{"formula": "WO₃ (amorphous, OH: 4.1 nm⁻², W native oxide model) vs SiO₂ (amorphous, OH: 4.1 nm⁻²)", "case": "initial uptake of tricarbonyl(1,3-cyclohexadiene)ruthenium with no inhibitor, under 10 Pa of precursor", "xc": "transition-state theory on HSE06-D3(BJ)//r2SCAN+rVV10 (no better than guessing on published processes)", "remark": "r2SCAN+rVV10 missed its lab check on sticking probabilities; first steps on ideal surfaces, not a film's selectivity; one patch of a glass that a learned potential made; the limits are for a further step that takes 1 s or no time; the slab has a lower form; this approach missed its lab check on selectivity; uptake on SiO2 may be too low; uptake on oxidised W may be too high", "lower limit of log10 of the uptake rate on oxidised W over that on SiO₂ at 150 °C": -5.0, "lower limit of log10 of the uptake rate on oxidised W over that on SiO₂ at 250 °C": -6.5, "lower limit of log10 of the uptake rate on oxidised W over that on SiO₂ at 350 °C": -7.3, "log10(r_ox-W/r_SiO₂) upper bound (150 °C)": 8.4, "log10(r_ox-W/r_SiO₂) upper bound (250 °C)": 7.5, "log10(r_ox-W/r_SiO₂) upper bound (350 °C)": 6.0}